cubic ZrSrO<sub>3</sub>, external pressure of 2.5 GPa
functional: PBE
remark: doubtful
reciprocal of the direction-averaged inverse hole effective mass: 1.277 m₀

Tl2ClI (R-3m)
functional: MACE-MPA-0 (machine-learned potential)
remark: without LO-TO splitting
top zone-centre optical mode: 108 1/cm